Computed values

HSE06 predicts that the (100) face of CuRhTi6 (space group I4/mmm, #139) (6.4-Å-thick slab) (remark: doubtful: it includes the strain energy of another functional's geometry) has a specific surface energy of 1.98 J/m².
r2SCAN gives Mo substituting for vanadium in V2BaP2 (space group I4/mmm, #139) (substitution level 1/10) a DOS within ~0.4 eV of EF of 0.608 states/eV per atom.
LDA gives neutral interstitial Y in Fe2ScYCGe2 (space group Cm, #8) (28 atoms per supercell) a DOS within ~0.4 eV of EF of 0.590 states/eV per atom.
r²SCAN+rVV10 gives a neutral Cl-on-Tc antisite in TcF2Cl2 (space group Cmmm) (30-atom cell) a DOS within ~0.4 eV of EF of 0.818 states/eV per atom.
LMBJ predicts that AgYBaS2Se (space group Cmcm, #63) has a calculated widest band gap in the vicinity of the Fermi level of 2.166 eV and a calculated energy of the lowest unoccupied state relative to the highest occupied state of 2.166 eV.
r2SCAN predicts that a neutral O vacancy (site 2 of 4) in LiNiSO4F (space group P-1) (32-atom cell, from the pure elements) has a ΔEf of 2.98 eV.
WC predicts that Sn substituting for Ga in GaCo3Hf3 (space group Cmcm, #63) (substitution level 1/6) has a DOS within ~0.4 eV of EF of 0.838 states/eV per atom.
EAM (force field) gives AgW7 (space group Cmmm, #65) a cell volume per atom of 16.2 A^3/atom.
PBEsol predicts that Sn2Pd5Ag3Au2 (space group Cm, #8) has a DOS within ~0.4 eV of EF of 0.370 states/eV per atom.
rev-vdW-DF2 gives W substituting for Ti in TiS (space group P-6m2, #187) (substitution level 1/18) a DOS within ~0.4 eV of EF of 0.385 states/eV per atom.
PET-OMat-S (machine-learned potential) predicts that Sb substituting for Te (site 1 of 3) in In4SSe2Te3 (space group Cm) (1 in 9) (remark: doubtful: it includes the strain energy of another functional's geometry) has a substitution energy of 0.95 eV.
MACE-MPA-0 (machine-learned potential) predicts that the (010) surface of CuSn2As3 (space group Cc) (12.4 Å film) has a specific surface energy of 0.42 J/m².
HSE06 predicts that In2SrBa2As4 (space group C2/m, #12) (remark: doubtful: it includes the strain energy of another functional's geometry) has a heat of formation of -0.98 eV atom⁻¹.
OFR2 gives a neutral Rh-on-Ge antisite defect in Al6RhGe2 (space group P31m, #157) (54 atoms per supercell) a DOS within ~0.4 eV of EF of 0.265 states/eV per atom.
HSE06 gives the (010) face of Mo3W2V3 (space group Immm, #71) (8.7-Å-thick slab) a DOS within ~0.2 eV of EF of 0.521 states/eV per atom.
N12-SX gives NiCoLa2O6 (space group R-3, #148) a calculated energy of the lowest unoccupied state relative to the highest occupied state of 0.000 eV and a max. atomic spin moment ms of 1.046 μB.
r2SCAN predicts that the (100) face of CoRuCaSi2 (space group I-4m2, #119) (8.0-Å-thick slab) has a mean distance to the closest neighbouring atom of 2.428 angstrom, a slab thickness between the outermost nuclei of 6.195 angstrom and a minimum distance between any two atoms of 2.240 angstrom.
PBEsol+DMFT predicts that Bi4Ni4Ti3 (space group I-42m, #121) has a calculated bandgap of 0.37 eV.
r2SCAN gives a neutral Pt-on-B antisite defect in Pt2CaB2C (space group I4/mmm, #139) (30 atoms per supercell) a DOS within ~0.4 eV of EF of 0.241 states/eV per atom.
r2SCAN gives Ni2LaSbN (space group Cmcm, #63) a unit cell dimension a of 3.798 angstrom, a unit-cell parameter b of 12.15 angstrom, a c-axis length of 7.063 angstrom, a ρ_calc of 7.992 g/cm3, a mean distance to the closest neighbouring atom of 2.168 angstrom and a minimum distance between any two atoms of 1.886 angstrom.
PET-OMat-S (machine-learned potential) predicts that Ru4Fe4Ir (space group I4/mmm, #139) has a heat of formation of 0.10 eV atom⁻¹.
WC gives the (110) face of AlTi3O (space group Cmcm, #63) (8.7-Å-thick slab) a work function Φ of 2.98 eV.
PET-OMat-S (machine-learned potential) gives Sr2La6LiMg3 (space group I4mm) a cell volume per atom of 35.8 A^3/atom.
HSE06 gives the (100) face of Cu2Y3Mg4 (space group C2/m, #12) (7.7-Å-thick slab) a work function Φ of 3.49 eV.
PBEsol predicts that the (100) surface of Cu2In2Sb (space group C2/m) (17.2 Å film) has a work function Φ of 4.07 eV.
PET-MAD-S 1.6 (machine-learned potential) gives La substituting for U in InCo2U2 (space group P4/mbm, #127) (substitution level 1/12) a substitution energy of -0.77 eV.
PBEsol predicts that the (010) surface of TaWMo3 (space group Cm) (8.9 Å film) has a work function Φ of 4.69 eV.
LDA predicts that Ti substituting for As (6-fold site) in As2Se3 (space group C2/m, #12) (12.5% Ti doping) (remark: doubtful) has a net spin magnetic moment per cell of 0.000 μB and a max. atomic spin moment ms of 0.000 μB.
MACE-MPA-0 (machine-learned potential) predicts that the (001) surface of Cu4ZrS4 (space group I-42m) (5.3 Å film) has a specific surface energy of 0.36 J/m².
HSE06 predicts that the (11-20) face of RhBa2 (space group P-3m1, #164) (6.6-Å-thick slab) has a work function Φ of 2.20 eV.
HSE06 predicts that the (100) surface of Cu5Sn (space group Cmmm) (3.8 Å film) has a DOS within ~0.2 eV of EF of 0.197 states/eV per atom.
PBEsol predicts that TlHgInCl6 (space group P312) has a heat of formation of -0.95 eV atom⁻¹.